First-principles data

Formula	Symmetry	Case	Theory	Result	expt.
silicon dioxide	Ima2	-	HSE06@PBE	theoretical bandgap energy 7.44 eV	SiO2 (hexagonal, P3121): band gap = 8.9 eV (direct)
CdZnTe2	P3m1	-	DFT (PBE)	a-axis length 4.509 Å; cell parameter along the c axis 7.458 Å; mass per unit volume 5.475 g cm⁻³; ⟨dNN⟩ 2.729 Å; shortest Te nearest-neighbour distance 2.681 Å; longest Te bond length in the first coordination shell 2.856 Å	-
ZrCoSi4	Amm2	in the unit cell of ZrPtSi4	DFT (PBE)	near-Fermi-level density of states (DOS, window half-width ≈ 0.2 eV) 0.612 states/eV per atom	-
Zr2NSe	R-3m	-	SevenNet-0 (machine-learned potential)	softest optical mode frequency at q = 0 (negative if unstable) 116.0 cm-1	-